Computed values

Calculations on tetragonal lithium mercury iodide Li2HgI4 (#121) (under 0.5 GPa pressure) with DFT (PBEsol) yield a static k value of 7.
With DFT (r2SCAN), we obtain for rhombohedral Be3MgSeTe3 (#160) a static k value of 9.